Simulation summary

Task: estimate the DFT (r2SCAN) result for a disordered solid solution of Mg<sub>1.238</sub>Mn<sub>0.762</sub>Si (space group Fm-3m, #225).
Answer: average Mg–Si bond length 2.70 Å and average Mn–Si bond length 2.63 Å

Q: What does DFT (r2SCAN) give for a disordered solid solution of GaP<sub>0.893</sub>As<sub>0.107</sub> (space group P6<sub>3</sub>mc, #186)?
A: The average Ga–P bond length is 2.36 Å and the average Ga–As bond length is 2.43 Å.

Q: What does DFT (r2SCAN) give for a random alloy of In1.5Dy0.5O3 (space group Ia-3)?
A: The average In–O bond length is 2.20 Å and the average Dy–O bond length is 2.26 Å.

Q: What does DFT (r2SCAN) give for a disordered solid solution of Ti<sub>3</sub>Al<sub>0.25</sub>Si<sub>0.75</sub>C<sub>2</sub> (space group P6<sub>3</sub>/mmc, #194)?
A: The average Ti–Al bond length is 2.77 Å, the average Ti–Si bond length is 2.73 Å, the mean nearest-neighbour Al–Al distance is 3.04 Å, the average Al–Si bond length is 3.02 Å and the mean nearest-neighbour Si–Si distance is 3.11 Å.

Q: What does DFT (r2SCAN) give for a disordered solid solution of GdAl<sub>0.875</sub>Sc<sub>0.125</sub>O<sub>3</sub> (space group Pnma, #62)?
A: The average Al–O bond length is 1.92 Å and the average Sc–O bond length is 2.04 Å.

Q: What does r²SCAN+rVV10 give for a disordered solid solution of Hg<sub>0.491</sub>Mg<sub>0.509</sub>S (space group F-43m, #216)?
A: The average Hg–S bond length is 2.55 Å and the average Mg–S bond length is 2.44 Å.

Q: What does r²SCAN+U give for a disordered solid solution of La<sub>2</sub>NiPt<sub>0.5</sub>Mn<sub>0.5</sub>O<sub>6</sub> (space group P2<sub>1</sub>/c, #14)?
A: The average Pt–O bond length is 2.02 Å and the average Mn–O bond length is 1.92 Å.

Q: What does r²SCAN+rVV10 give for a disordered solid solution of Cd<sub>0.938</sub>Cr<sub>0.062</sub>Se (space group P6<sub>3</sub>mc, #186)?
A: The average Cd–Se bond length is 2.64 Å and the average Cr–Se bond length is 2.52 Å.

Task: estimate the r²SCAN+U result for a disordered solid solution of Ni<sub>0.375</sub>Zn<sub>0.625</sub>TiO<sub>3</sub> (space group R-3, #148).
Answer: average Ni–O bond length 2.09 Å and average Zn–O bond length 2.12 Å

Q: What does DFT (r2SCAN) give for a random alloy of Nb3Te0.25Bi0.75 (space group Pm-3n)?
A: The average Nb–Te bond length is 2.96 Å and the average Nb–Bi bond length is 2.99 Å.

Task: estimate the r²SCAN+U result for a disordered solid solution of Ni<sub>0.75</sub>Zn<sub>0.25</sub>WO<sub>4</sub> (space group P2/c, #13).
Answer: average Ni–O bond length 2.07 Å and average Zn–O bond length 2.09 Å

Q: What does r²SCAN+U give for a disordered solid solution of MgV<sub>0.5</sub>Cr<sub>1.5</sub>O<sub>4</sub> (space group Fd-3m, #227)?
A: The average V–O bond length is 2.03 Å and the average Cr–O bond length is 2.00 Å.